DFT results

DFT (r2SCAN) run on tetragonal AlZn₃ (P4/mmm) finished: computed VBM–CBM gap = 0.00 eV